1. Hf₃S₃Te₂Se (space group C2/m, monoclinic): LDA (remark: doubtful: it includes the strain energy of another functional's geometry) energy of mixing from HfSSe and HfSTe in the P-3m1 structure 5.844 meV/atom